We ran r2SCAN+rVV10 on an isolated slab with 5 metal-atom layers built from bulk Fm-3m ZrO2 in the (111) orientation (+3% biaxial strain, clean surfaces, symmetry-constrained) (remark: not checked against measurements; keeps its phase only while its symmetry is held) and found that its effective coordination number in cation layer 1 (counted from the surface, mean of both faces) is 6.8, its effective coordination number in cation layer 2 (counted from the surface, mean of both faces) is 7.8 and its effective coordination number in cation layer 3 (counted from the surface, mean of both faces) is 7.9.
We ran r2SCAN+rVV10 on a theta-Al2O3 (010) slab model (space group C2/m, 9 cation layers, no substrate) (hkl relative to a 11.8 Å × 2.9 Å × 5.6 Å cell, unpassivated) (remark: not checked against measurements) and found that its effective coordination number in cation layer 1 (counted from the surface, mean of both faces) is 4.2.
We ran r2SCAN+rVV10 on a free-standing (001) film of 2 cation layers cut from tetragonal (P42/nmc) Hf0.5Zr0.5O2 (indexed on a 3.6 × 3.6 × 5.2 Å cell, Hf and Zr in alternate planes, with 2 H2O taken up on each face per 26 Å² cell) (remark: not checked against measurements; it may have no barrier to the lower form; sensitive to the arrangement of H; only metastable) and found that its effective coordination number in cation layer 1 (counted from the face with the higher vacuum level) is 7.5 and its effective coordination number in cation layer 2 (counted from the face with the higher vacuum level) is 6.9.